* amorphous HfO₂ with 6.7×10¹⁴ OH/cm², reaction Si(nPr)Cl3 → Si(nPr)Cl2* + Cl* (Si(nPr)Cl3 = trichloro(propyl)silane), A = 1.19 nm², P = 10 Pa: transition-state theory on r²SCAN+rVV10 (remark: this method missed its lab check on sticking probabilities; a lower path may exist; includes a rearrangement of the surface; one patch of a glass that a learned potential made; other bonds change too; the product can fall back, so it assumes a further step that takes 1 s; with estimated vibrations) log10 of the net rate per site in s⁻¹, ignoring competing reactions (150 °C) 2.1, log10 of the net rate per site in s⁻¹, ignoring competing reactions (250 °C) 1.1, log10 of the net rate per site in s⁻¹, ignoring competing reactions (350 °C) -1.1, log10 of the net rate per site in s⁻¹, ignoring competing reactions (450 °C) -3.0